DFT results

| Formula | Space group | System | Functional | Remark | Result |
|---|---|---|---|---|---|
| SrGa2Si2O8 | P21/c | F on O's site, site 4e at 0.27 0.64 0.01 | r²SCAN with HSE06 band edges | - | emission width at 300 K (hole capture at charge -1) 0.96 eV |
| WMoS4 | Amm2 | Re on W's site | r²SCAN+rVV10 with HSE06 band edges | - | emission width at 300 K (hole capture at charge 0) 0.25 eV |
| palmierite-type Ba3V2O8 | - | substitutional tungsten impurity at the vanadium site (W_V) | r²SCAN with HSE06 band edges | - | emission width at 300 K (hole capture at charge 0) 0.69 eV |
| double perovskite La2MgTiO6 | - | substitutional nitrogen impurity at the oxygen site (NO), site 4e at 0.26 0.71 0.04 | r²SCAN with HSE06 band edges | further charges may be stable | emission width at 300 K (electron capture at charge 0) 0.64 eV |